DFT results

glassy 51.8Ta2O5·30La2O3·18.2HfO2; r2SCAN+rVV10 (remark: a learned potential made the glass); mass density ρm 7.396 g/cc; elastic modulus 81.654 GPa; mean coordination of the cations 6.238; average bond length 2.181 Å; formation energy -3.367 eV per atom
glassy 94.7SiO2·5.3Y2O3; r2SCAN+rVV10 (remark: a learned potential made the glass; the cells have voids); dens. 2.53 g/cc
amorphous Hf59Al29Zr12 oxide; r2SCAN+rVV10 (remark: a learned potential made the glass); dens. 7.53 g/cc
glassy 75ZnO·16SnO2·9GeO2; r2SCAN+rVV10 (remark: a learned potential made the glass); mass density ρm 5.703 g/cc; elastic modulus 101.631 GPa; mean coordination of the cations 4.511; average bond length 1.985 Å; formation energy -1.639 eV per atom
a-Co77Ta15Cr8; DFT-r2SCAN (remark: a learned potential made the glass); mass density ρm 10.520 g/cc; average coordination number 12.64; average bond length 2.591 Å; formation energy 0.110 eV per atom
amorphous In76Ga18Zn6 oxide; r2SCAN+rVV10 (remark: a learned potential made the glass); dens. 6.54 g/cc
glassy 65.8ZrO2·26.8Al2O3·7.4Ta2O5; r2SCAN+rVV10 (remark: a learned potential made the glass); mass density ρm 5.092 g/cc; elastic modulus 142.930 GPa; mean coordination of the cations 5.649; average bond length 2.012 Å; formation energy -3.417 eV per atom
amorphous Al55Ca26P19 oxide; r2SCAN+rVV10 (remark: a learned potential made the glass); dens. 2.93 g/cc